Simulation summary

Crystal & Symmetry & System & Functional & Remark & Result \\
\hline
zinc telluride (ZnTe) & F-43m, #216 & (111)[11-2] shear loading, all other σ_ij = 0 & DFT-r2SCAN & this method missed its lab check; another distortion may set in much earlier & theoretical shear strength at the first true-stress peak 4.17 GPa; ratio of ideal shear strength to shear modulus 0.208 \\
stannic sulfide (SnS2) & P-3m1, #164 & 1T, (0001)[1-100] shear deformation, relaxed-stress conditions for all other components & rev-vdW-DF2 & the same calculation in r2SCAN+rVV10 missed its lab check; the indices depend on the axes' setting, which may be turned 180° about c from the usual one & theoretical shear strength at the first true-stress peak 0.43 GPa \\
zirconium(III) nitride (ZrN) & Fm-3m, #225 & (110)[001] shear loading, all other σ_ij = 0 & RPBE & the same calculation in r2SCAN missed its lab check; in r2SCAN an instability sets in before the peak & theoretical shear strength at the first true-stress peak 47.4 GPa \\
Ge & Fd-3m & ordered alloy with P on 1 of 16 Ge sites, neutral Ge15P cell of symmetry F-43m, in shear on (111) along [11-2], other stresses relaxed & HSE06 on r²SCAN geometries & not checked against measurements; earlier instabilities weren't tested & estimated ideal shear strength (ISS) at the peak strain from r2SCAN 6.20 GPa \\
aluminium antimonide (AlSb) & F-43m, #216 & (111)[11-2] shear loading, all other σ_ij = 0 & DFT-PBEsol & the same calculation in r2SCAN missed its lab check & theoretical shear strength at the first true-stress peak 3.22 GPa \\
boron nitride (BN) & P63mc, #186 & wurtzite-type, sheared along [2-1-10] on (0001) with the remaining stresses relaxed to zero & DFT-r2SCAN & this method missed its lab check & theoretical shear strength at the first true-stress peak 73.6 GPa; ratio of ideal shear strength to shear modulus 0.210 \\
columbium (Nb) & Im-3m, #229 & (110)[1-10] shear loading, all other σ_ij = 0 & RPBE & the same calculation in r2SCAN missed its lab check; in r2SCAN an instability sets in before the peak & theoretical shear strength at the first true-stress peak 8.71 GPa \\
carborundum (SiC) & P63mc, #186 & 6H phase, sheared along [2-1-10] on (0001), remaining stresses zero & DFT-r2SCAN & this method missed its lab check; the crystal gives way abruptly & theoretical shear strength at the first true-stress peak 35.0 GPa \\
pentatitanium trisilicide (Ti5Si3) & P63/mcm, #193 & Mn5Si3-type phase, under pure shear stress on (01-10) along [2-1-10] & RPBE & the same calculation in r2SCAN missed its lab check & theoretical shear strength at the first true-stress peak 19.5 GPa \\
niobium trialuminide (NbAl3) & I4/mmm, #139 & D0₂₂, (001)[110] shear, other stress components relaxed & RPBE & the same calculation in r2SCAN missed its lab check; in r2SCAN an instability sets in before the peak & theoretical shear strength at the first true-stress peak 15.9 GPa \\
Ni2Al3 & P-3m1 & D513 structure, in shear on (0001) along [-12-10], other stresses relaxed & RPBE & the same calculation in r2SCAN missed its lab check; the indices depend on the axes' setting, which may be turned 180° about c from the usual one & theoretical shear strength at the first true-stress peak 12.5 GPa \\
beryllium monoxide (BeO) & P63mc, #186 & wurtzite-type, sheared along [1-100] on (0001) with the remaining stresses relaxed to zero & HSE06 on r²SCAN geometries & the same calculation in r2SCAN missed its lab check & estimated ideal shear strength (ISS) at the peak strain from r2SCAN 27.6 GPa \\